DFT results

With r2SCAN meta-GGA, we obtain for NbSbO4 (Pna21) a cohesive energy of 5.69 eV per atom.